Computed values

When Cu2Ir3Mg3B (P-62m) is calculated with r2SCAN meta-GGA, the bulk elastic modulus is 167 GPa.

We ran r2SCAN meta-GGA on Ti2N2S (P-3m1) and found that its bulk elastic modulus is 181 GPa.

We ran r2SCAN+rVV10 on La6CBi2N (Fm-3m) and found that its bulk elastic modulus is 72 GPa.

When Cu4YCa (Imm2) is calculated with r2SCAN meta-GGA, the bulk elastic modulus is 74 GPa.